Si substituting for Cu at the Σ5 (310)[001] symmetric tilt grain boundary in θ-CuAl2, solute coverage 2.2 atoms/nm²
functional: r²SCAN + Landauer transport
remark: this method missed its lab check on pure metals' clean boundaries; may include another fault beside the boundary; the solute hardly binds there; the solute's site lies off the boundary plane; may not be converged
change in specific resistance relative to the clean grain boundary: 0.127 fΩ m²
Sharvin-corrected specific resistance: 0.629 fΩ m²
mean reflection coefficient for electrons: 36.8 %
Landauer conductance per unit area: 0.5845 ×10¹⁵ S/m²

HfO2 (space group Pca21), Al on Hf's site next to F on O's site, charge -1, spin 1/2, on the O site with 3 Hf at a mean 2.10 Å, about C1 symmetry, nucleus: Hf with 7 O at 2.05 to 2.23 Å, 3.42 Å from the atom with the most spin
functional: PBEsol on HSE06 geometries
remark: hardly checked against measurements for such a metal; this charge is never the stable one; the electron may be partly the host's own; the orbital term is left out, and may be large; the isotropic part lacks core polarization
¹⁷⁷Hf Fermi contact hyperfine interaction: 32.8 MHz
¹⁷⁷Hf anisotropic hyperfine parameter b (A∥ = a + 2b): -1.09 MHz